DFT results

formation of the CBr3⁺/H⁻ ion pair in electron collisions with free CHBr3 molecules by PBE0-D3(BJ)//ωB97X-D3(BJ) (remark: not checked against measurements) -> thermochemical threshold energy at 0 K 11.02 eV
the gas-phase dissociative ionization e⁻ + CHBrI2 → CBrI2⁺ + H + 2 e⁻ by ωB97M-V//ωB97X-D3(BJ) -> thermochemical threshold energy at 0 K 11.52 eV
electron ionization of gaseous Sn(SiCl3)Cl3 with neutral loss of SnCl3 to leave SiCl3⁺ and 2 free electrons by PBE0-D3(BJ)//ωB97X-D3(BJ) (remark: not checked against measurements) -> thermochemical threshold energy at 0 K 10.47 eV
the gas-phase dissociative electron attachment e⁻ + InCp → In + Cp⁻ by ωB97M-V//ωB97X-D3(BJ) (remark: not checked against measurements) -> thermochemical threshold energy at 0 K 1.38 eV
gas-phase dissociative ionization e⁻ + Si(NMe2)2 → Si(NMe2) + NMe2⁺ + 2 e⁻ by ωB97M-V//ωB97X-D3(BJ) (remark: not checked against measurements; a ground state's spin is unsure; the ion is taken intact, though it has a lower isomer) -> thermochemical threshold energy at 0 K 12.42 eV
gas-phase DEA reaction GeH2(PH3) + e⁻ → GeH(PH3) + H⁻ by CCSD(T)//ωB97X-D3(BJ) (remark: not checked against measurements) -> thermochemical threshold energy at 0 K 2.22 eV
gas-phase dissociative ionization e⁻ + TiF2(NMe2) → TiF(NMe2)⁺ + F + 2 e⁻ by r2SCAN-D4//ωB97X-D3(BJ) (remark: not checked against measurements) -> thermochemical threshold energy at 0 K 13.17 eV
GaHI⁻ + I dissociation channel of electron attachment to an isolated GaHI2 molecule by PBE0-D3(BJ)//ωB97X-D3(BJ) (remark: not checked against measurements) -> thermochemical threshold energy at 0 K 0.93 eV
dissociative electron attachment to gas-phase FeH(CO) producing FeH⁻ and CO by ωB97M-V//ωB97X-D3(BJ) (remark: not checked against measurements) -> thermochemical threshold energy at 0 K 0.43 eV
the gas-phase dissociative electron attachment e⁻ + SiOF → SiF + O⁻ by PBE0-D3(BJ)//ωB97X-D3(BJ) (remark: not checked against measurements) -> thermochemical threshold energy at 0 K 4.18 eV
dissociative ionization of gaseous SiH(OH)3 to SiH(OH)2⁺ + OH + 2e⁻ by electron impact by PBE0-D3(BJ)//ωB97X-D3(BJ) (remark: not checked against measurements) -> thermochemical threshold energy at 0 K 12.49 eV
gas-phase dissociative ionization e⁻ + SiMe2(OH) → SiMe(OH)⁺ + CH3 + 2 e⁻ by CCSD(T)//ωB97X-D3(BJ) (remark: not checked against measurements) -> thermochemical threshold energy at 0 K 10.42 eV
the gas-phase dissociative ionization e⁻ + GaH3(OMe2) → GaH3 + Me2O⁺ + 2 e⁻ by r2SCAN-D4//ωB97X-D3(BJ) (remark: not checked against measurements) -> thermochemical threshold energy at 0 K 10.15 eV
the gas-phase dissociative ionization e⁻ + BMe2(OH) → BMe2⁺ + OH + 2 e⁻ by ωB97M-V//ωB97X-D3(BJ) (remark: not checked against measurements) -> thermochemical threshold energy at 0 K 12.29 eV
dissociative (e,2e) reaction of gas-phase GaCl2(NSi2H6) leading to neutral GaCl2 and structurally rearranged NSi2H6⁺ by ωB97M-V//ωB97X-D3(BJ) (remark: not checked against measurements) -> thermochemical threshold energy at 0 K 9.63 eV
gas-phase dissociative attachment (e + NH2Br → H + NHBr⁻, anion made up of weakly associated fragments) by B2GP-PLYP-D3(BJ)//ωB97X-D3(BJ) (remark: not checked against measurements) -> thermochemical threshold energy at 0 K 2.24 eV
the gas-phase dissociative ionization e⁻ + GeMe3(dmae) → GeMe2(dmae) + CH3⁺ + 2 e⁻, dmae: 2-dimethylaminoethoxo by B2GP-PLYP-D3(BJ)//ωB97X-D3(BJ) (remark: not checked against measurements) -> thermochemical threshold energy at 0 K 13.05 eV
formation of the SiCl2⁺/F⁻ ion pair in electron collisions with free SiFCl2 molecules by CCSD(T)//ωB97X-D3(BJ) (remark: not checked against measurements) -> thermochemical threshold energy at 0 K 10.91 eV
the gas-phase dissociative ionization e⁻ + PdCl → Pd + Cl⁺ + 2 e⁻ by B2GP-PLYP-D3(BJ)//ωB97X-D3(BJ) (remark: not checked against measurements) -> thermochemical threshold energy at 0 K 15.65 eV
InCl2(PH3)⁻ + Cl dissociation channel of electron attachment to an isolated InCl3(PH3) molecule by ωB97M-V//ωB97X-D3(BJ) (remark: not checked against measurements) -> thermochemical threshold energy at 0 K 0.90 eV
gas-phase dissociative ionization e⁻ + WF5(OtBu) → WF4(OtBu)⁺ (as loosely held pieces) + F + 2 e⁻ by B2GP-PLYP-D3(BJ)//ωB97X-D3(BJ) (remark: not checked against measurements) -> thermochemical threshold energy at 0 K 11.95 eV
gas-phase DEA reaction GaHF + e⁻ → GaH + F⁻ by r2SCAN-D4//ωB97X-D3(BJ) (remark: not checked against measurements) -> thermochemical threshold energy at 0 K 0.97 eV
electron ionization of gaseous ZrF4(OH2) with neutral loss of ZrF4 to leave H2O⁺ and 2 free electrons by B2GP-PLYP-D3(BJ)//ωB97X-D3(BJ) (remark: not checked against measurements) -> thermochemical threshold energy at 0 K 13.20 eV
formation of the TeOCl⁺/Cl⁻ ion pair in electron collisions with free TeOCl2 molecules by r2SCAN-D4//ωB97X-D3(BJ) (remark: not checked against measurements) -> thermochemical threshold energy at 0 K 8.27 eV